Simulation summary

[hybrid DFT (HSE06)] SnHgAg2STe3 [Cc, monoclinic]: volume = 31.5 Å³/atom